Calculated properties

## Bi2NbTaO10 (space group Pm)
r²SCAN results
mean distance d_avg of the 5 nearest atoms from the Bi site: 2.051 Å